{"formula": "gaseous SiH3⁻", "case": "singlet, anion of: silyl radical", "xc": "ωB97X-D3(BJ)", "Hirshfeld charge on the Si atom [e]": -0.49, "Hirshfeld charge on each H atom [e]": -0.17}
{"formula": "initially bare amorphous InGaZnO4, after replacing 7.7 O per nm² by 2 F each", "case": "1.16 nm² cell", "xc": "r2SCAN+rVV10", "remark": "a rebuilt layer, which a real surface needn't reach; one patch of a glass that a learned potential made", "highest occupied level of the slab's upper half (relative to vacuum) [eV]": -8.32, "lowest unoccupied level of the slab's upper half (relative to vacuum) [eV]": -4.91}
{"formula": "C54 TiSi2(001) under a thin melt-quenched SiOCH layer", "case": "layer of 53 atoms per nm², mean of 2 samples, 157 Å² surface cell, with a the shortest axis and c the longest", "xc": "r2SCAN", "remark": "a learned potential made the layer; the bare face reconstructs in this cell", "mean Si-C bond length between added atoms and the substrate [Å]": 1.88, "mean Si-H bond length between added atoms and the substrate [Å]": 1.68, "mean Si-O bond length between added atoms and the substrate [Å]": 1.75, "mean Ti-C bond length between added atoms and the substrate [Å]": 2.44, "mean Ti-H bond length between added atoms and the substrate [Å]": 1.88, "mean Ti-O bond length between added atoms and the substrate [Å]": 2.13}
{"formula": "SrTiO3 (perovskite, 4 f.u. cell, 3 Ba in place of Sr)", "case": "lowest arrangement found, (001) film clamped to the lattice of SrMoO3, space group Pm, pseudocubic axes a ≤ b", "xc": "PBEsol on r2SCAN+rVV10 geometries", "remark": "not checked against measurements; for one orientation of the dopants", "mean Born effective charge of Ba along a [e]": 2.77, "mean Born effective charge of Ba along b [e]": 2.77, "mean Born effective charge of Ba along c [e]": 2.80, "mean Born effective charge of Sr along a [e]": 2.59, "mean Born effective charge of Sr along b [e]": 2.59, "mean Born effective charge of Sr along c [e]": 2.63}
{"formula": "4H-SiC", "sg": "P6_3mc", "case": "O substituting for C complexed with the O interstitial (O_C–O_i), 4H polytype, charge +1, spin 1/2, on the hexagonal site of C, about Cs symmetry, nucleus: Si with 4 C at 1.88 to 1.90 Å, 3.05 Å from the atom with the most spin, mean of 2 alike", "xc": "PBEsol on HSE06 geometries", "remark": "this charge is never the stable one", "net spin on the atom (in its Voronoi cell) [electrons]": 0.010}
{"formula": "SrTiO3 (perovskite, 8 f.u. cell, 4 Ba in place of Sr)", "case": "one quasi-random cell, (001) film at +1% biaxial strain, space group Ama2, pseudocubic axes a ≤ b", "xc": "r2SCAN+rVV10", "remark": "not checked against measurements; for one orientation of the dopants; the cell is polar, so this may be a frozen ferroelectric's response; omits the quantum motion that keeps real SrTiO3 non-polar; includes local shifts around the defects", "ionic polarization from formal charges [μC/cm²]": 21.8}
{"formula": "Cu2TiAl", "sg": "Fm-3m", "xc": "r2SCAN + Boltzmann transport", "remark": "this method missed its lab check", "electron mean free path at 295 K, as ρλ over the phonon-limited resistivity [nm]": 7.41, "current-weighted electron mean free path at 295 K [nm]": 7.60}
{"formula": "the reaction SiClF3* → SiF3* + Cl* on Si-terminated C54-TiSi2(111)", "xc": "harmonic transition-state theory on rev-vdW-DF2", "remark": "this method missed its lab check on barriers", "log10 of the forward rate constant in s⁻¹ (200 °C)": 5.0, "log10 of the forward rate constant in s⁻¹ (300 °C)": 6.2, "log10 of the forward rate constant in s⁻¹ (400 °C)": 7.1, "log10 of the backward rate constant in s⁻¹ (300 °C, per site at unit coverages)": 1.9, "log10 of the reaction probability per collision from the gas (300 °C)": -7.6}
{"formula": "atomic O adsorbed on Si-terminated ZrSi2(021) (axes c < a < b)", "xc": "optB88-vdW//rev-vdW-DF2", "remark": "the same calculation in rev-vdW-DF2 missed its lab check", "formation energy (against H2O(g) and H2(g)) [eV]": -1.65}
{"formula": "elementary step SiH4* → SiH3* + H* on the Si termination of tetragonal MoSi2(112) at 7.3 nm⁻² O precoverage", "case": "1.24 nm² of surface per periodic cell", "xc": "rev-vdW-DF2", "remark": "this method missed its lab check on clean surfaces' barriers; the layer has a lower arrangement that the search missed; the surface itself rearranges; counts from the reactant's rearranged layer; may include a further rebuilding of the surface; it binds differently on the clean surface", "energy of the transition state less that on the clean surface, both relative to the gas [eV]": 0.16}
{"formula": "substitutional Mo on the Zr site in freestanding 1T-ZrS2 monolayer", "xc": "HSE06", "remark": "not checked against measurements", "formation energy when neutral (from bcc Mo and hcp Zr) [eV]": 4.03}
{"formula": "a-InGaZnO (In:Ga:Zn = 1:2:1)", "case": "Zn atom (bonded to 4 O; 3.41 Å from the defect) at an O vacancy (charge 0; the missing O was bonded to 3 Ga; nearest metals Ga at 1.6 Å, Ga at 1.6 Å, Ga at 2.4 Å, Ga at 3.2 Å and Zn at 3.4 Å)", "xc": "r2SCAN", "remark": "such values missed their lab check; a learned potential made the glass", "quadrupole coupling C_Q of ⁶⁷Zn [MHz]": -14.2, "field-gradient asymmetry η": 0.73}
{"formula": "a-InGaZnO (In:Ga:Zn = 2:1:1)", "case": "Ga atom (neighbours O at 1.82, 1.88 and 1.88 Å; H at 1.63 Å; nearest metal Zn at 3.15 Å; 1.63 Å from the defect) at an O vacancy holding one H (charge -1; as H on metal; the missing O was bonded to 2 Ga and 1 Zn; nearest metals Ga at 1.7 Å, Ga at 1.9 Å, Zn at 2.4 Å, Ga at 2.6 Å and Ga at 3.7 Å)", "xc": "HSE06 ΔSCF on r2SCAN geometries", "remark": "not checked against measurements; a learned potential made the glass; the structure isn't a minimum in HSE06; metals trap two of the electrons, and in HSE06 such forms are almost never as stable as charge +1; without the cell's charged background, about 0.2 eV higher per unit of positive charge", "core-level Ga 2p binding-energy shift (relative to its element's mean in the defect-free film) [eV]": 0.30}
{"formula": "the aqueous oxidation of the Si-Si bond of SiH2-Si on an edge of a ten-atom cage cut from silicon and capped with H, as on a (100) face (a cluster model of silicon) by HO2⁻", "case": "3 further explicit waters, etchant at 1 mol/L, multistep oxidation", "xc": "LC-ωPBE-D3(BJ)/SMD//B3LYP-D4", "remark": "this method missed its lab check", "Gibbs energy barrier at 25 °C (largest rise from the reactants or any minimum reached first) [kJ/mol]": 71.4, "log10 of the Eyring rate per bond in s⁻¹ (25 °C, 1 mol/L of etchant)": 0.3}
{"formula": "NH2/NH-terminated β-Si3N4(0001) with 6.0 NH2 nm⁻² and 6.0 NH nm⁻²", "case": "C atom (bonded to 3 H and C; one of 4 alike) of intact adsorbed Hf(OEt)4, at a coverage of 0.67/nm²", "xc": "HSE06 ΔSCF on r2SCAN+rVV10 geometries", "remark": "its lab check passed, but had no case like this", "core-level C 1s binding energy (from the vacuum level of the adsorbate-free surface, calibrated to one measured line) [eV]": 289.19}
{"formula": "Si(111):H with one H per top Si", "case": "etch step (*Si)SiH2F → *SiF + SiH2(g) (SiH2 leaving), simulation cell with a 1.15 nm² cross-section parallel to the surface", "xc": "r2SCAN+rVV10", "remark": "the saddle covers only part of the step", "zero-point correction to the activation barrier [eV]": -0.08}
{"formula": "gas-phase reaction WF6 + C6H5OH → W(OC6H5)F5 + HF", "case": "second reactant: a molecular model of a phenolic hydroxyl; surface modeled: an oxidised carbon mask, or a resist", "xc": "ωB97X-D3(BJ)", "reaction entropy at 298 K and 1 bar [J/(mol K)]": -11.8, "zero-point contribution to the reaction enthalpy [kJ/mol]": -7.4}
{"formula": "PtAl", "sg": "P213", "case": "interstitial C", "xc": "r2SCAN", "remark": "not checked against measurements; may not be converged with the cell's size", "formation energy relative to that of C's most stable site (extreme Pt-rich limit, where a native defect costs no energy) [eV]": 0.34, "formation energy relative to that of C's most stable site (extreme Al-rich limit, where a native defect costs no energy) [eV]": 0.38, "formation energy relative to that of C's most stable site (chemical potentials midway between their two extremes) [eV]": 0.00}
{"formula": "monoclinic HfO2", "sg": "P2_1/c", "case": "Au interstitial (Au_i), μ_tot(q = 0) = 1 μB, μ_tot(q = -1) = 0 μB", "xc": "HSE06", "remark": "one charge is never the lowest (negative U); such energies were too low in their lab check", "vertical emission energy if radiative (electron capture at charge 0) [eV]": 0.95, "vertical photoionization energy (electron release from charge -1) [eV]": 3.76}
{"formula": "inward diffusion of N at the Pt(111) surface", "case": "2.1 N atoms/nm², from its most stable site on the surface to that up to 2.15 Å deep", "xc": "rev-vdW-DF2", "overall barrier (without zero-point energy) [eV]": 0.86, "zero-point correction to the barrier [eV]": -0.01, "rate prefactor (300 °C) [s⁻¹]": 6.2e+12}
{"formula": "one Re atom on suspended single-layer 1T-SnS2 with a closest-spaced pair of V_S, one per face", "xc": "RPBE on r2SCAN+rVV10 geometries", "remark": "the same calculation in r2SCAN+rVV10 missed its lab check; a second code binds it more weakly", "binding energy (at its deepest site, against the free atom, positive if bound) [eV]": 5.42}
{"formula": "GaN (10-10) surface, otherwise clean", "case": "reaction CH3* + H* → CH2* + H2(g) (elimination from an adsorbed fragment; the group's H leaves with the other site's H) at two bonded surface atoms (Ga-CH3 and N-H), cell cross-section 1.32 nm² parallel to the surface", "xc": "r2SCAN+rVV10", "remark": "not checked against measurements; other bonds change too", "reverse barrier (from the adsorbed products) [eV]": 1.88}
{"formula": "the reaction cyclo[C(CH2CH3)CH2CH2CH2CHCH]* → cyclo[C(CH2CH3)CH2CH2CHCHCH]* + H* on Mo(321)", "xc": "rev-vdW-DF2", "C-H distance in the transition state (breaking bond) [Å]": 1.52, "magnitude of the transition state's imaginary frequency (rigid slab) [cm-1]": 897, "net Bader charge on the adsorbate in the transition state [e]": -1.01, "zero-point correction to the forward barrier [eV]": -0.18}
{"formula": "rutile TiO2 with 2 Al for Ti and 1 O vacancy in 8 formula units", "case": "lowest arrangement found, (101) film strained 50% of the way to the lattice of SnO2, space group P1, the ideal rutile cell's axes, single domain at 0 K and fixed strain", "xc": "r2SCAN+rVV10 with PBEsol's Born charges and ε∞", "remark": "this method missed its lab check; the cell is polar, so this may be a frozen ferroelectric's response; undoped rutile TiO2 comes out much too soft", "lowest principal static permittivity": 22.7, "middle principal static permittivity": 32.7, "highest principal static permittivity": 88.4}